Compound; Space group; System; Theory; Result
Ti2PtPdSi2(100); Pmn21; film thickness 5.7 Å; DFT-r2SCAN; work function 4.53 eV
L12 MnPt3; Pm-3m; (111) surface, 20.1 Å film; DFT-PBEsol; "density of electronic states g(E) within roughly 0.2 eV on either side of the Fermi level 0.869 states/eV per atom; spin polarization near the Fermi level 14.93 %; maximum local spin moment 3.914 Bohr magnetons"
Co2NiSi6(100); I4/mmm; film thickness 3.8 Å; PET-OMAD-S (machine-learned potential); surface energy 1.79 J m-2
Ti2CN(110); P4/mmm; film thickness 4.3 Å; DFT-PBE; density of electronic states g(E) within roughly 0.2 eV on either side of the Fermi level 0.392 states/eV per atom